DFT results

According to DFT (r2SCAN), Ag2CdGeTe4 [I-4] has a lattice thermal conductivity along the most conductive direction at room temperature (BTE, r2SCAN) of 1.09 W/(m·K).